ordered TaAs0.5P0.5, (010) slab, thickness ≈ 8 Å, indexed as {100} in the underlying tetragonal cell, Ge substituted for the outermost As by LDA → mean nearest-neighbor separation 2.503 Å, separation of the outermost nuclei along the surface normal 7.224 Å, distance from a substituent to the closest unsubstituted atom of the slab 2.641 Å
(0001)-oriented epsilon-iron surface, d_slab = 7.7 Å by PBEsol (remark: doubtful) → mean nearest-neighbor separation 2.327 Å, film thickness measured between the outermost atomic centers 5.650 Å, shortest interatomic distance 2.327 Å
MoPBr (P63mc), sheet, 2 layers by PBE+D3(BJ) → mean nearest-neighbor separation 2.497 Å, separation of the outermost nuclei along the surface normal 9.656 Å, average layer spacing d_avg 6.235 Å
(11-20)-oriented GaInNSb surface (No. 160), d_slab = 5.8 Å by PBEsol → mean nearest-neighbor separation 2.133 Å, film thickness measured between the outermost atomic centers 4.882 Å, shortest interatomic distance 1.851 Å
WTe2 (Pmn21), sheet, 3 layers by PBE+D3(BJ) → mean nearest-neighbor separation 2.747 Å, separation of the outermost nuclei along the surface normal 17.90 Å, average layer spacing d_avg 6.860 Å
HfSiC2 (P3m1), (11-20) surface, 6.6 Å film by PBE → mean nearest-neighbor separation 1.944 Å, film thickness measured between the outermost atomic centers 5.415 Å, shortest interatomic distance 1.798 Å
NaBiS2, (11-20) film, about 8 Å thick ({110} on the underlying cubic axes), with Sb for the outermost Bi by PBEsol → mean nearest-neighbor separation 2.585 Å, separation of the outermost nuclei along the surface normal 6.091 Å, distance from a substituent to the closest unsubstituted atom of the slab 2.475 Å
(100)-oriented ordered Hf0.8Zr0.2C surface (No. 12), d_slab = 18.9 Å by PBEsol → mean nearest-neighbor separation 2.235 Å, film thickness measured between the outermost atomic centers 17.55 Å, shortest interatomic distance 2.116 Å
PtAgCu2 (Pmm2), (110) surface, 8.8 Å film by r2SCAN → mean nearest-neighbor separation 2.588 Å, film thickness measured between the outermost atomic centers 6.986 Å, shortest interatomic distance 2.555 Å
(100)-oriented silica surface (No. 141), d_slab = 5.3 Å by r2SCAN → mean nearest-neighbor separation 1.679 Å, film thickness measured between the outermost atomic centers 4.072 Å, shortest interatomic distance 1.620 Å
(100)-oriented Al4Sr surface (No. 139), d_slab = 11.0 Å by r2SCAN → mean nearest-neighbor separation 2.795 Å, film thickness measured between the outermost atomic centers 9.143 Å, shortest interatomic distance 2.614 Å
2H-WSe2 (P63/mmc) by rev-vdW-DF2 → mean nearest-neighbor separation 2.544 Å, a-axis lattice constant 3.302 Å, lattice constant c 13.11 Å, average bond length from Se to its 3 closest atoms 2.544 Å [experiment: a = 3.28 Å]
Cu4Zn (I4/m), (110) surface, 8.2 Å film by PBE → mean nearest-neighbor separation 2.504 Å, film thickness measured between the outermost atomic centers 7.093 Å, shortest interatomic distance 2.465 Å
(11-20)-oriented CdHgS4Zn2 surface (No. 156), d_slab = 7.9 Å by PBEsol → mean nearest-neighbor separation 2.326 Å, film thickness measured between the outermost atomic centers 6.584 Å, shortest interatomic distance 2.239 Å
NiCu (P4/nmm), (110) surface, 3.5 Å film by PBEsol → mean nearest-neighbor separation 2.376 Å, film thickness measured between the outermost atomic centers 1.735 Å, shortest interatomic distance 2.321 Å
(101)-oriented cupric oxide surface (No. 131), d_slab = 10.3 Å by PBE → mean nearest-neighbor separation 1.901 Å, film thickness measured between the outermost atomic centers 8.743 Å, shortest interatomic distance 1.846 Å
(100)-oriented MnP-type nickel monosilicide surface (No. 62), d_slab = 7.8 Å by PBE → mean nearest-neighbor separation 2.286 Å, film thickness measured between the outermost atomic centers 6.836 Å, shortest interatomic distance 2.250 Å
MoS3Se3W2 (No. 8), freestanding sheet, 2 monolayers by PBE+D3(BJ) → mean nearest-neighbor separation 2.446 Å, separation of the outermost nuclei along the surface normal 9.705 Å, average layer spacing d_avg 6.261 Å
(100)-oriented NbO4V surface (No. 44), d_slab = 6.0 Å by PBE → mean nearest-neighbor separation 1.850 Å, film thickness measured between the outermost atomic centers 5.233 Å, shortest interatomic distance 1.814 Å
YScInN3 (P3m1), (11-20) surface, 6.7 Å film by PBE → mean nearest-neighbor separation 2.148 Å, film thickness measured between the outermost atomic centers 5.145 Å, shortest interatomic distance 2.058 Å
(11-20)-oriented Ge3Pb surface (No. 156), d_slab = 4.2 Å by PBEsol → mean nearest-neighbor separation 2.536 Å, film thickness measured between the outermost atomic centers 3.085 Å, shortest interatomic distance 2.420 Å
AsCd2I (No. 156), freestanding sheet, 2 monolayers by PBE+D3(BJ) → mean nearest-neighbor separation 2.688 Å, separation of the outermost nuclei along the surface normal 11.73 Å, average layer spacing d_avg 7.597 Å
(11-20)-oriented AsCd2Cl surface (No. 160), d_slab = 6.6 Å by PBEsol → mean nearest-neighbor separation 2.527 Å, film thickness measured between the outermost atomic centers 5.087 Å, shortest interatomic distance 2.479 Å
Hf2ZrTiN4 (C2/m), (010) surface, 6.3 Å film by r2SCAN → mean nearest-neighbor separation 2.073 Å, film thickness measured between the outermost atomic centers 4.963 Å, shortest interatomic distance 1.990 Å